First-principles data

1. Pt3CuAl2 in P3m1: MACE-MPA-0 (machine-learned potential) energy of formation -0.5 eV per atom
2. HfSe<sub>3</sub> in Cmcm: HSE06+D3(BJ) (remark: doubtful: it includes the strain energy of another functional's geometry) energy of formation -1.2 eV per atom